crystal, symmetry, case, functional, result
Mn6GaGe, P4/mmm, +2% biaxial strain in the (100) plane, PBEsol+DMFT, computed band gap E_g 0.0 eV
Au2Ni, Cmmm, ordered variant in Amm2, DFT-r2SCAN, D_calc 16.42 g/cm^3; mean nearest-neighbour distance 2.679 Å; a-axis lattice constant 4.106 Å; b 12.25 Å; cell length c 3.642 Å